Formula  Space group  Case  Theory  Remark  Result
one Cl atom replacing one O atom in a-InGaZnO₄ at a reduced density of 4.75 g/cm³  -  mean over sites, Fermi level at the conduction band minimum, against ½Cl2 and ½O2  HISS  a learned potential made the glass; not checked against measurements; some of its traps are shallow in r2SCAN, and may ionise in a larger cell  E_f (q = -1) 1.65 eV
gas-phase reaction Ga(OtBu)3 → Ga(OH)(OtBu)2 + Me2C=CH2  -  -  CCSD(T)//PBE0-D3(BJ)  not checked against measurements  one-step enthalpy of the transition state relative to the reactants at 298 K 249.7 kJ mol⁻¹
Al₃Pd₂  No. 164  point defect Pd_Al, the 1a Al site  r2SCAN + defect scattering theory  not checked against measurements  direction-averaged residual resistivity per atomic percent in the dilute limit 12.7 μΩ cm per at.%; a-axis residual resistivity per atomic percent in the dilute limit 10.9 μΩ cm per at.%; c-axis residual resistivity per atomic percent in the dilute limit 16.4 μΩ cm per at.%
single Ni atom adsorbed on Ru(0001)  -  -  transition-state theory on r2SCAN+rVV10  this method missed its lab check on barriers  k_hop per path along the easiest direction (T = 25 °C) 1.7e+08 s⁻¹; k_hop per path along the easiest direction (T = 100 °C) 1.3e+09 s⁻¹; k_hop per path along the easiest direction (T = 250 °C) 1.2e+10 s⁻¹; k_hop per path along the easiest direction (T = 400 °C) 4.4e+10 s⁻¹
dehydrated amorphous SiO₂ with strained, exposed Si sites and 1.4 free OH/nm²  -  Hf atom (bonded to O and 11 C, and to O of the surface) of intact adsorbed Hf(MeCp)2Me(OMe), coverage 0.69 per nm²  r2SCAN ΔSCF on r2SCAN+rVV10 geometries  its lab check passed, but had no case like this; one small patch, and a learned potential made the glass; the surface is metastable, as it has a lower form; its calibration, in a metal, may not carry over; less sure for a transition metal in a compound  Hf 4f7/2 core-electron binding energy (CEBE) from the adsorbate-free substrate's vacuum level on a scale anchored to one measured line 21.31 eV
HN(CH₃)₂* on Cu(111)  -  -  rev-vdW-DF2  -  change in zero-point energy upon adsorption 0.06 eV; Bader net charge Q_ads 0.08 e; ΔΦ_ads at an area of 0.9 nm² per adsorbate -1.09 eV; ω_max of the adsorbate (harmonic) 3329 cm^-1
wurtzite gallium nitride  No. 186  point defect K_Ga, net spin 1 μB at charge -1 and 0 μB at charge -2  r2SCAN + one-dimensional multiphonon theory with HSE06 coupling  from an extrapolated curve; other routes probably dominate; such values missed their lab check badly, and real capture can be far faster  direct MPE hole capture cross section at 300 K (initial charge -2) 2.7e-18 cm²
PtAl  P213  free-standing 1.2 nm diameter [110] nanowire, 54 atoms per repeat, as Al27Pt27  PBEsol + non-self-consistent spin-orbit coupling on rescaled r2SCAN geometries  -  g(EF), electronic density of states per atom at the Fermi level 0.385 states/(eV atom)
Al self-diffusion along the Σ19 (331)[1-10] symmetric tilt grain boundary in fcc Al  -  -  r2SCAN  this method missed its lab check; may depend on the cell's width  activation enthalpy of diffusion in the [116̄] direction, including any defect formation enthalpy 1.18 eV; activation energy difference relative to bulk diffusion, along the easiest direction -0.71 eV
nickel monoaluminide (NiAl)  No. 221  freestanding 0.43 nm thick membrane with (100) surface orientation, made, 3 atomic layers, both faces Al-terminated, 300 K, current along [010]  PBEsol on rescaled r2SCAN geometries  not checked against measurements  ballistic-limit G/W 8.31 G₀/nm; ballistic conductance per unit cross-sectional area 1.50 ×10¹⁵ S/m²; area-normalized ballistic conductance relative to bulk 1.51; conductivity relative to bulk at the same constant relaxation time 1.46
gaseous InClI2  -  name: chlorodiiodoindium  binary-encounter-Bethe (BEB) theory on Hartree-Fock orbitals with an ωB97M-V threshold  not checked against measurements  electron-impact TICS at 10 eV 0.0286 Å²; electron-impact TICS at 12 eV 1.08 Å²; electron-impact TICS at 15 eV 3.98 Å²; electron-impact TICS at 20 eV 8.27 Å²; electron-impact TICS at 30 eV 13.0 Å²; electron-impact TICS at 50 eV 16.1 Å²
a shorted capacitor of wurtzite AlN (0001) between Ti-ended TiN(111) electrodes  -  12 cation planes thick, rock-salt TiN strained to fit the film, abrupt single-domain model  LDA on r2SCAN+rVV10 geometries  the same calculation in r2SCAN+rVV10 missed its lab check; sensitive to spin; includes any change in the interface's bonding  change in electron Schottky barrier height on polarization reversal (P away from minus toward the electrode) -0.25 eV
monoclinic (P21/c) ZrO2 with Sb on 6.25% of the cation sites and compensating vacancies on 1.56% of the O sites  -  stress-free, one quasi-random Zr30Sb2O63 cell  r2SCAN+rVV10  -  orientationally averaged static dielectric constant, clamped cell 20.9; minimum principal value of the static relative permittivity tensor at fixed strain 17.7; intermediate principal static dielectric constant at constant strain 22.0; maximum principal static dielectric constant, strain-clamped 23.1
reaction iPr-dad* → CH3CH(CH3)NCHCHNC(CH3)CH3* + H* on Ni/Si-terminated NiSi(111)  -  iPr-dad: 1,4-diisopropyl-1,4-diazabutadiene  r2SCAN+rVV10//rev-vdW-DF2  the same calculation in rev-vdW-DF2 missed its lab check  transition-state level on the energy profile, with the gas-phase reactant as zero -2.51 eV
nickel (Ni)  No. 225  Cd solute atom at the (100) surface, unreconstructed, with the step along [011], on the vicinal (9 -1 1) surface with terraces 11.0 Å wide, one Cd per 7.3 Å of step  r2SCAN+rVV10 on rescaled PBEsol geometries  not checked against measurements  energetic preference for the best step site over the best terrace site (positive for accumulation at steps) 0.09 eV; change in step line energy upon Cd segregation from the terrace to the step edge -12 meV/Å; log₁₀(θ_step/θ_terrace) for the most favorable step and terrace sites in the dilute Boltzmann limit at 25 °C 1.5; log₁₀(θ_step/θ_terrace) for the most favorable step and terrace sites in the dilute Boltzmann limit at 200 °C 0.9; log₁₀(θ_step/θ_terrace) for the most favorable step and terrace sites in the dilute Boltzmann limit at 400 °C 0.6
chlorinated monoclinic HfO2(-111), with 2.3 terminal Cl and 6.9 bridging Cl per nm²  -  recoil ejection of Cl from the surface, kick along the outward normal to the Cl atom, which has 1 Cl-Hf bond to the surface and is outermost, 1.31 nm² cell at 0 K, one trajectory after a recoil of 5.187 eV  r2SCAN molecular dynamics  the fragment may still share charge with the slab where its flight was stopped  height of the Cl atom above its initial position at 9.99 fs 0.52 angstrom; height of the Cl atom above its initial position at 21.66 fs 1.05 angstrom; height of the Cl atom above its initial position at 35.19 fs 1.58 angstrom; height of the Cl atom above its initial position at 48.19 fs 2.02 angstrom; height of the Cl atom above its initial position at 65.8 fs 2.55 angstrom